Computed values

G₀W₀@r2SCAN + r2SCAN relaxation energies predicts that a substitutional Cu impurity at the B site in c-BN (remark: less sure for a partly filled d or f shell; the host's gap may be too narrow; not converged with the cell's size; not checked against measurements) has a transition level above valence band (-1/-2) of 4.28 eV.

HSE06 on r2SCAN geometries gives an O atom (bonded to 2 In and 1 Ga; 2.90 Å from the defect) at an O vacancy (charge 0; the missing O was bonded to 3 Ga; nearest metals Ga at 1.5 Å, Ga at 1.7 Å, Ga at 2.5 Å, In at 3.0 Å and Ga at 3.3 Å) in non-crystalline In-Ga oxide of metal composition In:Ga = 1:1 (remark: such values missed their lab check; a learned potential made the glass) a quadrupole coupling C_Q of ¹⁷O of 5.76 MHz.

PBEsol ΔSCF on HSE06 geometries gives an O atom (bonded to 2 Si at 1.62 to 1.64 Å with an angle of 118°; 2.7 Å from the defect's centre; 4.8 Å into the amorphous SiO2 from the interface) at an O vacancy (charge 0; 3.1 Å into the amorphous SiO2 from the interface) in a stack of SiO2/Si(001) interface (remark: atoms' shifts narrowly missed their lab check; one small model of the interface) a core-level O 1s binding-energy shift (relative to the mean line inside the amorphous SiO2 without the defect) of -0.48 eV, an initial-state part of the O 1s shift (relative to the mean line inside the amorphous SiO2 without the defect) of -0.18 eV and a final-state (screening) part of the O 1s shift (relative to the mean line inside the amorphous SiO2 without the defect) of -0.30 eV.

harmonic transition-state theory on RPBE//rev-vdW-DF2 gives the splitting of surface-bound Ta(NH3)Cl into surface-bound TaCl and NH3 on the nitrogen-terminated (10-11) face of the epsilon phase of TaN a log10 of the forward rate constant in s⁻¹ (200 °C) of 6.5, a log10 of the forward rate constant in s⁻¹ (300 °C) of 7.5, a log10 of the forward rate constant in s⁻¹ (400 °C) of 8.3 and a log10 of the backward rate constant in s⁻¹ (300 °C, per site at unit coverages) of 4.0.